Computed values

At the DFT-r2SCAN level, the (211) surface of Mg4PdGa (F-43m) shows a surface formation energy of 0.98 J/m^2.
According to DFT-r2SCAN, Fe4O5 (Cmcm) has a modulus of rigidity of 77 GPa and a Young's modulus (Y) of 205 GPa.
According to DFT-HSE06, Ba8AuSb5 (I-4) has a calculated energy band gap of 1.17 eV.
At the DFT-r2SCAN level, Be1 V54 (P4/mmm) (nonmagnetic calculation) shows a D_calc of 6.29 g/cc, a cohesive energy of the solid of 4.61 eV/atom and a total density of states (TDOS) at E_F of 1.399 per eV per atom.
According to DFT-r2SCAN, K1 O6 U2 (Fm-3m) has a formation enthalpy of -3.21 eV/atom.
According to an optimally tuned hybrid (PBE-based, with a spin-orbit correction), Na2Sn4O9 (P-3c1) has a min. direct gap minus E_g (optimally tuned hybrid DFT) of 0.03 eV.
At the r2SCAN, from the Fermi surface level, Cu2Si (Fm-3m) shows a directionally averaged Drude plasma energy of 9.23 eV.
According to the study of a defect (r2SCAN, against HSE06's band edges), interstitial Zn in Ag3Sn2Ge3P6 (I-43m) has a defect formation energy for a midgap Fermi level, minimized over the allowed atomic chemical potentials of 2.80 eV.
At the r2SCAN+U level, Mo1 O6 V3 (Ia-3) shows a D_calc of 5.26 g/cc and a formation energy with respect to competing phases of -1 meV/atom.
According to r2SCAN0, Ba2 O3 Sr1 (Immm) has an average volume per atom of 19.6 Å³/atom.
At the DFT-r2SCAN level, O12 Sr3 V5 (Ia-3d) shows a D_calc of 4.58 g/cc, a formation energy with respect to competing phases of 29 meV/atom and a cohesive energy of the solid of 6.05 eV/atom.
According to DFT-r2SCAN, the (101) surface of Sr16GeSi7O32 (P1) has a surface formation energy of 0.98 J/m^2.
According to DFT-r2SCAN, Ca2 Pd6 Sb1 (R-3m) (nonmagnetic calculation) has a D_calc of 8.11 g/cc, a cohesive energy of the solid of 4.15 eV/atom and a total density of states (TDOS) at E_F of 0.311 per eV per atom.
At the DFT-HSE06 level, Sc4Zr3O12 (scandium zirconate) (R-3) shows a calculated smallest direct gap of 5.89 eV.
At the DFT-r2SCAN level, B1 Cu2 In1 Se4 (I-4) shows a calculated smallest direct gap of 0.95 eV.
At the DFT-r2SCAN level, Ag at an interstitial site in gadolinium gallium garnet (GGG) shows a volume change on inserting one Ag atom of 26.8 Å^3 and an Ag-induced change in net cell magnetic moment (one atom added) of 0.93 Bohr magnetons.
At the DFT-HSE06 level, AgAuCl4 (silver tetrachloroaurate) (C2/c) shows a calculated energy band gap of 1.84 eV.
According to DFT-r2SCAN, a Ga1 O6 Y3(221) slab (Cmc21) (remark: may be polar) has a surface formation energy of 1.26 J/m^2.
According to DFT-r2SCAN, a Fe5 Sn1(40-1) slab (C2/m) has a surface formation energy of 2.09 J/m^2.
At the DFT-HSE06 level, Ag1 Cu1 Mg1 Si1 Te4 (I-4) shows a calculated smallest direct gap of 1.51 eV.
At the DFT-HSE06 level, Bi1 Ge1 Te3 (P-31m) shows a calculated smallest direct gap of 1.19 eV, a calculated band gap with SOC of 0.50 eV, a D_calc of 6.04 g/cc and a formation energy with respect to competing phases of -30 meV/atom.
According to r2SCAN+rVV10, Ba1 Ge1 O6 Te1 (P-6c2) has a modulus of rigidity of 49 GPa and a Young's modulus (Y) of 127 GPa.
According to DFT-r2SCAN, Ba1 La8 O26 Si6 Sr1 (P3) has a formation enthalpy of -3.55 eV/atom.
At the DFT-r2SCAN level, Ge2 Pt5 (C2/c) shows a formation enthalpy of -0.37 eV/atom.